Computed values

Compound	Space group	Case	Theory	Result
orthorhombic BaTl2O4	Cmcm	+1.5% uniaxial strain along [001]	PET-OMAD-S (machine-learned potential)	cell volume per atom 15.6 Å^3/atom
monoclinic IrCuO3	C2/m	-	TASK	calculated electronic band gap 0.00 eV